{"formula": "tetragonal InAg2Ca5", "sg": "I4/mcm", "xc": "r2SCAN", "Ca 3d contribution to N(EF) in states per eV per Ca atom": 0.45, "Ag 4d contribution to N(EF) in states per eV per Ag atom": 0.025, "In 5s contribution to N(EF) in states per eV per In atom": 0.022, "In 5p contribution to N(EF) in states per eV per In atom": 0.72}
{"formula": "cubic Co6La12Si", "sg": "Im-3", "xc": "r2SCAN", "La 5d contribution to N(EF) in states per eV per La atom": 0.56, "La 4f contribution to N(EF) in states per eV per La atom": 0.059, "Co 3d contribution to N(EF) in states per eV per Co atom": 0.50, "Si 3p contribution to N(EF) in states per eV per Si atom": 0.21}
{"formula": "Ca6AgGa2", "sg": "P42/mnm", "xc": "r2SCAN", "Ca 3d contribution to N(EF) in states per eV per Ca atom": 0.27, "Ag 4d contribution to N(EF) in states per eV per Ag atom": 0.012, "Ga 4s contribution to N(EF) in states per eV per Ga atom": 0.018, "Ga 4p contribution to N(EF) in states per eV per Ga atom": 0.28}
{"formula": "orthorhombic Ag5Sb3", "sg": "Cmmm", "xc": "r2SCAN", "Ag 4d contribution to N(EF) in states per eV per Ag atom": 0.049, "Sb 5s contribution to N(EF) in states per eV per Sb atom": 0.057, "Sb 5p contribution to N(EF) in states per eV per Sb atom": 0.52}
{"formula": "hexagonal Pu3Br3F5", "sg": "P-62m", "xc": "r²SCAN+U", "Pu 6d contribution to N(EF) in states per eV per Pu atom": 0.028, "Pu 5f contribution to N(EF) in states per eV per Pu atom": 3.12, "Br 4p contribution to N(EF) in states per eV per Br atom": 0.034, "F 2p contribution to N(EF) in states per eV per F atom": 0.024}
{"formula": "trigonal ZnCo2ScGe2", "sg": "P-3m1", "xc": "r2SCAN", "Sc 3d contribution to N(EF) in states per eV per Sc atom": 0.52, "Co 3d contribution to N(EF) in states per eV per Co atom": 0.98, "Zn 3d contribution to N(EF) in states per eV per Zn atom": 0.019, "Ge 4s contribution to N(EF) in states per eV per Ge atom": 0.026, "Ge 4p contribution to N(EF) in states per eV per Ge atom": 0.26}
{"formula": "cubic SnRhV6", "sg": "Pm-3", "xc": "r2SCAN", "V 3d contribution to N(EF) in states per eV per V atom": 0.96, "Rh 4d contribution to N(EF) in states per eV per Rh atom": 0.44, "Sn 5s contribution to N(EF) in states per eV per Sn atom": 0.026, "Sn 5p contribution to N(EF) in states per eV per Sn atom": 0.14}
{"formula": "cubic NbTaTiZr", "sg": "F-43m", "xc": "r2SCAN", "Zr 4d contribution to N(EF) in states per eV per Zr atom": 1.02, "Ti 3d contribution to N(EF) in states per eV per Ti atom": 1.09, "Ta 5d contribution to N(EF) in states per eV per Ta atom": 0.94, "Nb 4d contribution to N(EF) in states per eV per Nb atom": 1.16}
{"formula": "orthorhombic CoY2Ge", "sg": "Amm2", "xc": "r2SCAN", "Y 4d contribution to N(EF) in states per eV per Y atom": 0.47, "Co 3d contribution to N(EF) in states per eV per Co atom": 0.72, "Ge 4s contribution to N(EF) in states per eV per Ge atom": 0.005, "Ge 4p contribution to N(EF) in states per eV per Ge atom": 0.49}
{"formula": "tetragonal In3Zn4AgSr2", "sg": "P-4m2", "xc": "r2SCAN", "Sr 4d contribution to N(EF) in states per eV per Sr atom": 0.77, "Ag 4d contribution to N(EF) in states per eV per Ag atom": 0.056, "Zn 3d contribution to N(EF) in states per eV per Zn atom": 0.010, "In 5s contribution to N(EF) in states per eV per In atom": 0.037, "In 5p contribution to N(EF) in states per eV per In atom": 0.62}
{"formula": "hexagonal Zn6AuPd2", "sg": "P-62m", "xc": "r2SCAN", "Pd 4d contribution to N(EF) in states per eV per Pd atom": 0.21, "Au 5d contribution to N(EF) in states per eV per Au atom": 0.072, "Zn 3d contribution to N(EF) in states per eV per Zn atom": 0.006}
{"formula": "hexagonal AlZnZr4N2", "sg": "P-6m2", "xc": "r2SCAN", "Zr 4d contribution to N(EF) in states per eV per Zr atom": 0.55, "Zn 3d contribution to N(EF) in states per eV per Zn atom": 0.016, "Al 3p contribution to N(EF) in states per eV per Al atom": 0.092, "N 2p contribution to N(EF) in states per eV per N atom": 0.038}
{"formula": "LaSc5Zn6", "sg": "Immm", "xc": "r2SCAN", "La 5d contribution to N(EF) in states per eV per La atom": 1.55, "La 4f contribution to N(EF) in states per eV per La atom": 0.11, "Sc 3d contribution to N(EF) in states per eV per Sc atom": 1.31, "Zn 3d contribution to N(EF) in states per eV per Zn atom": 0.021}
{"formula": "tetragonal GaMoRh2", "sg": "P4/mmm", "xc": "r2SCAN", "Rh 4d contribution to N(EF) in states per eV per Rh atom": 0.35, "Mo 4d contribution to N(EF) in states per eV per Mo atom": 0.72, "Ga 4s contribution to N(EF) in states per eV per Ga atom": 0.017, "Ga 4p contribution to N(EF) in states per eV per Ga atom": 0.074}
{"formula": "monoclinic Pt2MgSi2", "sg": "C2/m", "xc": "r2SCAN", "Pt 5d contribution to N(EF) in states per eV per Pt atom": 0.16, "Si 3p contribution to N(EF) in states per eV per Si atom": 0.22}
{"formula": "tetragonal Ag2TiHfGe4", "sg": "P4mm", "xc": "r2SCAN", "Hf 5d contribution to N(EF) in states per eV per Hf atom": 0.63, "Ti 3d contribution to N(EF) in states per eV per Ti atom": 1.07, "Ag 4d contribution to N(EF) in states per eV per Ag atom": 0.066, "Ge 4s contribution to N(EF) in states per eV per Ge atom": 0.021, "Ge 4p contribution to N(EF) in states per eV per Ge atom": 0.25}
{"formula": "trigonal IrRhFe", "sg": "P3m1", "xc": "r2SCAN", "Fe 3d contribution to N(EF) in states per eV per Fe atom": 0.93, "Rh 4d contribution to N(EF) in states per eV per Rh atom": 1.17, "Ir 5d contribution to N(EF) in states per eV per Ir atom": 1.18}
{"formula": "Ca4AgBi", "sg": "C2/c", "xc": "r2SCAN", "Ca 3d contribution to N(EF) in states per eV per Ca atom": 0.38, "Ag 4d contribution to N(EF) in states per eV per Ag atom": 0.019, "Bi 6s contribution to N(EF) in states per eV per Bi atom": 0.013, "Bi 6p contribution to N(EF) in states per eV per Bi atom": 0.12}
{"formula": "monoclinic Cr2V4Ge3C3", "sg": "C2/c", "xc": "r2SCAN", "V 3d contribution to N(EF) in states per eV per V atom": 1.08, "Cr 3d contribution to N(EF) in states per eV per Cr atom": 1.01, "Ge 4s contribution to N(EF) in states per eV per Ge atom": 0.043, "Ge 4p contribution to N(EF) in states per eV per Ge atom": 0.21, "C 2p contribution to N(EF) in states per eV per C atom": 0.085}
{"formula": "tetragonal CuRh4Hf5", "sg": "P4/mmm", "xc": "r2SCAN", "Hf 5d contribution to N(EF) in states per eV per Hf atom": 0.85, "Rh 4d contribution to N(EF) in states per eV per Rh atom": 0.54, "Cu 3d contribution to N(EF) in states per eV per Cu atom": 0.23}
{"formula": "monoclinic BiInCa2Sb", "sg": "P21/m", "xc": "r²SCAN+rVV10", "Ca 3d contribution to N(EF) in states per eV per Ca atom": 0.091, "In 5s contribution to N(EF) in states per eV per In atom": 0.070, "In 5p contribution to N(EF) in states per eV per In atom": 0.20, "Bi 6s contribution to N(EF) in states per eV per Bi atom": 0.027, "Bi 6p contribution to N(EF) in states per eV per Bi atom": 0.32, "Sb 5s contribution to N(EF) in states per eV per Sb atom": 0.002}
{"formula": "monoclinic Bi2Y6Sb3Te", "sg": "C2/m", "xc": "r²SCAN+rVV10", "Y 4d contribution to N(EF) in states per eV per Y atom": 0.31, "Bi 6s contribution to N(EF) in states per eV per Bi atom": 0.001, "Bi 6p contribution to N(EF) in states per eV per Bi atom": 0.065, "Sb 5s contribution to N(EF) in states per eV per Sb atom": 0.001, "Sb 5p contribution to N(EF) in states per eV per Sb atom": 0.054, "Te 5s contribution to N(EF) in states per eV per Te atom": 0.001}
{"formula": "Ca9Sb3N2", "sg": "P-3m1", "xc": "r²SCAN+rVV10", "Ca 3d contribution to N(EF) in states per eV per Ca atom": 0.24, "Sb 5s contribution to N(EF) in states per eV per Sb atom": 0.006, "Sb 5p contribution to N(EF) in states per eV per Sb atom": 0.033, "N 2p contribution to N(EF) in states per eV per N atom": 0.009}
{"formula": "orthorhombic Al2W", "sg": "Cmcm", "xc": "r2SCAN", "W 5d contribution to N(EF) in states per eV per W atom": 0.61, "Al 3p contribution to N(EF) in states per eV per Al atom": 0.058}